Computed values

Q: What does DFT (r2SCAN) give for CuAlTe$_{2}$ (I$\bar{4}$2d, tetragonal)?
A: The lattice parameter a is 6.042 angstrom, the lattice parameter c is 12.01 angstrom, the crystal density is 5.239 g/cm3 and the mean nearest-neighbor separation is 2.597 angstrom.
Experiment gives it a = 5.976, c = 11.8 Å (chalcopyrite, 298 K) and a density of 5.5 g/cm³ (chalcopyrite).

Task: estimate the DFT (r2SCAN) result for In4As3Sb (R3m) (-1% biaxial strain in the (0001) plane).
Answer: lattice parameter a 4.355 angstrom, lattice parameter c 43.42 angstrom, crystal density 5.628 g/cm3, mean nearest-neighbor separation 2.660 angstrom, shortest As–X distance (X in the first shell) 2.634 angstrom and first-shell As bond distance (max.) 2.660 angstrom

Q: What does DFT (r2SCAN) give for BSi$_{2}$P (I$\bar{4}$2d, tetragonal) (under an applied pressure of 12 GPa)?
A: The lattice parameter a is 4.831 angstrom, the lattice parameter c is 9.591 angstrom, the crystal density is 2.907 g/cm3, the mean nearest-neighbor separation is 2.026 angstrom, the shortest P–X distance (X in the first shell) is 2.235 angstrom and the first-shell P bond distance (max.) is 2.235 angstrom.

Q: What does DFT-PBEsol give for Sc$_{4}$C$_{2}$SSe (P$\bar{6}$m2, hexagonal)?
A: The lattice parameter a is 3.435 angstrom, the lattice parameter c is 12.02 angstrom, the crystal density is 4.256 g/cm3 and the mean nearest-neighbor separation is 2.410 angstrom.

Q: What does DFT (r2SCAN) give for HfS$_{2}$ (Pca2$_{1}$, orthorhombic)?
A: The lattice parameter a is 6.372 angstrom, the b lattice parameter is 6.054 angstrom, the lattice parameter c is 6.153 angstrom, the crystal density is 6.789 g/cm3 and the mean nearest-neighbor separation is 2.526 angstrom.
As measured, HfS2 (P-3m1) has a density of 6.03 g/cm³.

Task: estimate the DFT (r2SCAN) result for MgZn$_{2}$O$_{3}$ (P3m1, trigonal).
Answer: lattice parameter a 3.227 angstrom, lattice parameter c 7.875 angstrom, crystal density 4.747 g/cm3 and mean nearest-neighbor separation 1.969 angstrom

Q: What does DFT-PBEsol give for Nb10CoRh (C2/m) (-1.5% biaxial strain in the (100) plane)?
A: The lattice parameter a is 9.217 angstrom, the b lattice parameter is 6.379 angstrom, the lattice parameter c is 7.003 angstrom, the crystal density is 9.270 g/cm3, the mean nearest-neighbor separation is 2.690 angstrom and the shortest Co–X distance (X in the first shell) is 2.674 angstrom.

Task: estimate the DFT (r2SCAN) result for V$_{2}$In (I4/mmm, tetragonal) (-2% biaxial strain parallel to (001)).
Answer: lattice parameter a 3.121 angstrom, lattice parameter c 9.559 angstrom, crystal density 7.729 g/cm3, mean nearest-neighbor separation 2.598 angstrom, shortest In–X distance (X in the first shell) 2.880 angstrom and first-shell In bond distance (max.) 3.121 angstrom

Q: What does DFT (r2SCAN) give for KTlCu$_{4}$Nb$_{2}$S$_{8}$ (Pm, monoclinic) (+1% biaxial strain parallel to (100))?
A: The lattice parameter a is 5.503 angstrom, the b lattice parameter is 7.502 angstrom, the lattice parameter c is 9.649 angstrom, the crystal density is 4.080 g/cm3, the mean nearest-neighbor separation is 2.430 angstrom and the shortest Nb–X distance (X in the first shell) is 2.283 angstrom.

Task: estimate the DFT (r2SCAN) result for RuGe$_{2}$ (C2/m, monoclinic) (ε_[100] = -1%, uniaxial).
Answer: lattice parameter a 8.909 angstrom, b lattice parameter 3.100 angstrom, lattice parameter c 7.675 angstrom, crystal density 8.803 g/cm3, mean nearest-neighbor separation 2.481 angstrom and shortest Ge–X distance (X in the first shell) 2.399 angstrom

Task: estimate the DFT (r2SCAN) result for TiPt4Al (Cmmm).
Answer: lattice parameter a 4.056 angstrom, b lattice parameter 11.19 angstrom, lattice parameter c 3.982 angstrom, crystal density 15.72 g/cm3, mean nearest-neighbor separation 2.623 angstrom and shortest Pt–X distance (X in the first shell) 2.607 angstrom

Task: estimate the DFT (r2SCAN) result for ZnGaAsS (R3m, rhombohedral).
Answer: lattice parameter a 3.922 angstrom, lattice parameter c 19.16 angstrom, crystal density 4.726 g/cm3, mean nearest-neighbor separation 2.376 angstrom and average nearest-neighbor distance around As (CN = 4) 2.412 angstrom